Calculated properties

DFT-r2SCAN predicts that a substitutional bismuth impurity at the Σ5 (310)[001] symmetric tilt grain boundary in face-centered cubic copper (one Bi atom per 0.20 nm² of boundary, pulled along its normal at 0 K with the lateral lattice held, 40-site bicrystal 3.6 Å across at its narrowest with boundaries 12 Å apart) (remark: not checked against measurements; usually a few % past an instability) has an ideal tensile strength (maximum normal stress) of 10.9 GPa.